Calculated properties

r2SCAN meta-GGA gives the (010) surface of NbTiO4 (space group Cmmm) (3.4 Å film) a N(E) within ~0.2 eV of E_F of 0.357 states/eV per atom.
DFT (PBE) predicts that PtNiSi2 (space group Pmn21) has a N(E) within ~0.2 eV of E_F of 0.282 states/eV per atom.
r2SCAN meta-GGA gives an AgAl(10-11) slab (space group R-3m) (10.2 Å film) (remark: doubtful) a N(E) within ~0.2 eV of E_F of 0.267 states/eV per atom.
DFT-LDA predicts that a freestanding sheet of NbWS4 (space group Cm) (1 layer) has a N(E) within ~0.2 eV of E_F of 0.462 states/eV per atom.
DFT (PBE) predicts that a thin film exposing the (010) face of Zn2Al3 (about 14 Å thick ({110} on the underlying cubic axes), with Ga for the outermost Al) (remark: doubtful) has a N(E) within ~0.2 eV of E_F of 0.389 states/eV per atom.
DFT (PBEsol) gives a Pt2Mo-type VNi2(0 0 1) slab (15.0 Å film) a N(E) within ~0.2 eV of E_F of 1.093 states/eV per atom.
PBE+D3(BJ) gives NbMoS4 (space group Cm) a N(E) within ~0.2 eV of E_F of 0.486 states/eV per atom.
DFT (PBE) predicts that Ni3Sn (space group P63/mmc) (remark: doubtful) has a N(E) within ~0.2 eV of E_F of 0.581 states/eV per atom.
DFT-LDA gives a delta′-dititanium nitride(1 1 0) slab (5.8 Å film) a N(E) within ~0.2 eV of E_F of 0.986 states/eV per atom.
PBEsol+D3(BJ) predicts that Au3In (space group Pmmn) has a N(E) within ~0.2 eV of E_F of 0.305 states/eV per atom.
r2SCAN meta-GGA gives the (100) surface of orthorhombic PtSi (space group Pnma) (13.9 Å film) a N(E) within ~0.2 eV of E_F of 0.259 states/eV per atom.
DFT (PBE) predicts that a hafnium nitride(10-10) slab (space group P6_3/mmc) (8.2 Å film) has a N(E) within ~0.2 eV of E_F of 0.348 states/eV per atom.
r2SCAN meta-GGA gives a HfZr(11-20) slab (space group P-6m2) (9.5 Å film) (remark: doubtful) a N(E) within ~0.2 eV of E_F of 0.607 states/eV per atom.
DFT (PBE) predicts that a ditantalum silicide(1 0 1) slab (space group I4/mcm) (5.8 Å film) has a N(E) within ~0.2 eV of E_F of 0.824 states/eV per atom.
DFT (PBE) gives a RuRh(0 0 1) slab (space group C2/m) (9.2 Å film) a N(E) within ~0.2 eV of E_F of 1.582 states/eV per atom.
DFT-LDA gives NiCoAl (space group F-43m) a N(E) within ~0.2 eV of E_F of 1.557 states/eV per atom, a mean magnitude of the group velocity on the Fermi surface of 1.747 10⁵ m/s, a spin polarization near the Fermi level of -66.96 % and a max. atomic spin moment m_s of 0.860 Bohr magnetons.